DFT results

Calculations on an O atom (bonded to 1 In, 1 Ga and 1 Zn; 3.27 Å from the defect) at an O vacancy holding one H (charge -1; as H on metal; the missing O was bonded to 1 Ga and 3 Zn; nearest metals Ga at 1.7 Å, Zn at 1.8 Å, Zn at 2.1 Å, Ga at 3.7 Å and In at 3.7 Å) in reduced-density amorphous InGaZnO4 (ρ = 4.75 g cm⁻³) with LAK on r²SCAN geometries (remark: such values missed their lab check; a learned potential made the glass; it may ionize in a larger cell; metals trap two of the electrons, and in HSE06 such forms are almost never as stable as charge +1) yield a ¹⁷O quadrupolar coupling constant C_Q of -3.07 MHz.